DFT results

| Crystal | Space group | System | measured | Functional | Superconducting transition temperature from isotropic Eliashberg theory [K] | SC gap [meV] |
|---|---|---|---|---|---|---|
| Pb3Bi | Pm-3m, no. 221 | mu star: 0.09 | Pb0.75Bi0.25 (alloy, amorphous): superconducting temperature = 6.9 K (film) | isotropic Eliashberg theory in PBEsol | 7.6 | 1.52 |